Computed values

Mg adatom on a free-standing 1T-HfSe2 monolayer with a nearest-neighbour Se divacancy across the layer, one vacancy in the top and one in the bottom face, at the saddle point for penetration through the sheet | r2SCAN+rVV10 (remark: the spin state depends on the k-mesh) | m_Hirshfeld(Mg): 0.00 μ_B | net magnetic moment (spin): 0.0 μ_B